DFT results

Calculations on AlB2-type VB₂ in P6/mmm, hexagonal with PBE yield an average DOS within approximately ±0.2 eV of the Fermi level of 0.417 states/eV per atom and an average band velocity magnitude at E_F of 4.786 10⁵ m/s. With PBE, we obtain for tetragonal ordered Ti₀.₂₅Zr₀.₇₅N in P4/mmm, tetragonal an average DOS within approximately ±0.2 eV of the Fermi level of 0.379 states/eV per atom.